Compound	System	Theory	Remark	F 1s binding energy shift relative to F bonded to W in gas-phase WF6 [eV]	F 1s binding-energy shift excluding final-state relaxation, relative to F bound to W in gaseous WF6 [eV]	Final-state contribution to the F 1s core-level shift relative to F bonded to W in gas-phase WF6 [eV]
monoclinic HfO2(-111) fluorinated to 18.3 F atoms/nm²	F atom (bonded to W, and to Hf of the surface) of intact adsorbed WF6, surface coverage 0.76 nm⁻²	r2SCAN ΔSCF on r2SCAN+rVV10 geometries	not checked against measurements; the surface is metastable, as it has a lower form; a bond of the surface opens	0.03	1.13	-1.10